First-principles data

| Compound | Symmetry | System | Method | Result |
|---|---|---|---|---|
| Mg2VO3 | P-3m1, trigonal | - | r²SCAN+U | E_hull 0.0 meV atom⁻¹; mass per unit volume 4.28 g cm⁻³ |
| CuGaSeS | I2_12_12_1, orthorhombic | - | HSE06 with spin–orbit coupling | thermoelectric power of the undoped crystal at 900 K with density-of-states scattering -957 μV K⁻¹ |
| CoZrSbO6 | P42nm | at 300 K | r²SCAN+U | lattice thermal conductivity 8.1 W m⁻¹ K⁻¹; κ_lat without phonon-isotope scattering 8.2 W m⁻¹ K⁻¹; lattice thermal conductivity at a crystallite size of 100 nm 5.5 W m⁻¹ K⁻¹; lattice heat diffusivity 3.0 mm²/s; constant-volume heat capacity 2.71 MJ/(m³ K); heat-capacity-weighted phonon–phonon linewidth in per cent of frequency 2.0 |
| SrVTeO6 | P-31c | - | r2SCAN | u_rms,∥c(Sr, 298 K) 0.078 angstrom; rms thermal displacement of Sr atoms normal to the c axis at 298 K 0.100 angstrom; u_rms,∥c(V, 298 K) 0.088 angstrom; rms thermal displacement of V atoms normal to the c axis at 298 K 0.076 angstrom; u_rms,∥c(Te, 298 K) 0.085 angstrom; rms thermal displacement of Te atoms normal to the c axis at 298 K 0.068 angstrom |